crystal, case, method, remark, "cleavage energy within the CoSi2, with the interfacial CoSi2 layer remaining attached [J m-2]"
coincidence interface of Si-terminated CoSi2(111) with bcc Ta(110), "surface cell ratio 5:8, misorientation 24.7°, Ta strain ε1 = 0.5%, ε2 = -1.5%", DFT-PBEsol, not checked against measurements; an idealized interface, 3.15
coincidence interface of Si-terminated CoSi2(111) with Ru(0001), "surface cell ratio 7:13, misorientation 5.2°, Ru strain ε1 = 2%, ε2 = 2%", DFT-PBEsol, not checked against measurements; an idealized interface, 3.23